First-principles data

Q: What does GGA-PBEsol give for a (110) film of BiGa (film thickness ~13 Å)?
A: The work function is 4.1 eV.

Q: What does PET-OMat-S (machine-learned potential) give for the (001) surface of InGaBi2 [P-4m2] (9.5 Å film)?
A: The surface energy is 0.2 J/m².

Task: estimate the WC result for a sheet of HfO3TeZr (remark: doubtful).
Answer: ionization energy 5.2 eV

Task: estimate the r2SCAN meta-GGA result for a (11-20)-oriented surface of CNNb2 [R-3m, rhombohedral] (4.7 Å thick film).
Answer: surface energy 3.0 J/m²

Task: estimate the PBE+D3(BJ) result for a sheet of SSeW [P3m1, trigonal] (2-layer stack).
Answer: cleavage energy 0.6 J/m²

Q: What does GGA-PBEsol give for Mg2CdZn3O6 [R3]?
A: The formation energy is -1.8 eV per atom.

Q: What does DFT-LDA give for Hf2N5Ti2Zr [I4/mmm, tetragonal]?
A: The density of states within about 0.4 eV of the Fermi level is 0.350 states/eV per atom.

Task: estimate the GGA-PBEsol result for a silicon-on-gallium substitution (Si_Ga) in CuAu-ordered GaInSb2 (substituted fraction x = 1/8).
Answer: lattice constant a 4.470 Å, lattice constant c 6.345 Å, mean distance from the doped site to its 4 nearest neighbours 2.650 Å and change in volume per atom 0.491 %

Task: estimate the rev-vdW-DF2 result for Sb substituting for Se in WMoS3Se [R3m] (under -1.5% of biaxial strain in the (0001) plane (on the ordered crystal's own axes), 1 in 4) (remark: doubtful: the moment doesn't fit the electron count, so bands are partly filled on this k-mesh).
Answer: net spin moment of the cell 0.744 μB and largest spin moment on one atom 0.085 μB

Task: estimate the GGA-PBE result for a scandium-on-yttrium substitution (Sc_Y) in M-O4TaY (substituted fraction x = 1/4).
Answer: lattice constant a 6.968 Å, lattice constant b 10.98 Å, lattice constant c 5.063 Å, mean distance from the doped site to its 8 nearest neighbours 2.304 Å and change in volume per atom -2.497 %

Q: What does GGA-PBEsol give for a (0001)-oriented surface of quartz (O2Si) [P3_221, trigonal] (5.5 Å thick film)?
A: The mean distance to the nearest neighbour is 1.576 Å, the distance between the film's outermost nuclei is 4.482 Å and the shortest distance between two atoms is 1.521 Å.

Q: What does r2SCAN+D3(BJ) give for a sheet of 2H-TaS2 [P63/mmc] (3 layers)?
A: The cleavage energy is 0.5 J/m².

Task: estimate the HSE06@PBE result for the (111) surface of Cs2ZrI6 [Fm-3m] (20.0 Å film).
Answer: calculated smallest direct gap 3.122 eV

Q: What does vdW-DF give for the (001) surface of C49 HfSi2 [Cmcm] (5.5 Å film) (remark: doubtful: it includes the strain energy of another functional's geometry)?
A: The surface energy is 1.5 J/m².

Q: What does GLLB-SC give for GeHfO4 [Cmmm, orthorhombic]?
A: The calculated smallest direct gap is 3.890 eV.

Q: What does PET-OMat-S (machine-learned potential) give for AlIn2GaN4 [P-42m]?
A: The transverse speed of sound in a polycrystal is 3.706 km/s and the elastic Debye temperature is 515.8 K.

Task: estimate the WC result for a (010) film of BFe (film thickness ~7 Å).
Answer: magnetic moment 0.7 μB per atom

Task: estimate the GGA-PBE result for CsAgF3 perovskite [I4/mcm].
Answer: density of states within about 0.4 eV of the Fermi level 0.240 states/eV per atom

Q: What does PBE+D3 give for a (11-20)-oriented surface of 2H-CSi [P6_3mc, hexagonal] (H-terminated 6.2 Å slab)?
A: The ionization energy is 5.3 eV.

Task: estimate the PBE+D3(BJ) result for the neutral carbon interstitial (C_i) in trigonal Te (27-atom simulation cell, with respect to the elemental phases) (remark: doubtful).
Answer: formation energy 3.6 eV

Q: What does GGA-PBE give for Sc substituting for Zr (site 1 of 2) in ZrSiC2 [P3m1] (1 in 8) (remark: doubtful)?
A: The net spin moment of the cell is 0.135 μB and the largest spin moment on one atom is 0.011 μB.

Task: estimate the r2SCAN meta-GGA result for IrO4Ru [P-42_1m, tetragonal].
Answer: density of states within about 0.4 eV of the Fermi level 0.457 states/eV per atom

As measured, In2O3 (Ia-3) has an electron affinity of 4.5 eV.
Task: estimate the GGA-PBEsol result for the (0001) surface of corundum-type In2O3 [R-3c] (4.8 Å film).
Answer: electron affinity 4.4 eV

Q: What does PET-OMAD-S (machine-learned potential) give for GaMgRuZr [F-43m, cubic] (remark: without LO-TO splitting)?
A: The highest zone-center phonon is 278 cm⁻¹.